First-principles data

## Rh growth on Rh(211) by thermal ALD with the Rh(C<sub>2</sub>H<sub>4</sub>)<sub>2</sub>(acac)–O<sub>2</sub>–H<sub>2</sub> pulsing sequence, doses: 10 Pa for 2 s then 100 Pa for 10 s then 100 Pa for 10 s, with 5 s purges, acac: acetylacetonate
a mean-field microkinetic model on optB88-vdW//rev-vdW-DF2 (worse than guessing on published processes) results
remark: this model missed its lab check; every site acts as a step edge in the model; the model has no sink for the precursor's carbon, so any that stays limits growth; saturation is unsure, as dense layers rebuild the surface; self-limited growth
net Rh deposition per ALD cycle at 100 °C: 1.3 atoms/nm²
net Rh deposition per ALD cycle at 200 °C: 2.2 atoms/nm²
net Rh deposition per ALD cycle at 300 °C: 2.2 atoms/nm²
net Rh deposition per ALD cycle at 400 °C: 2.4 atoms/nm²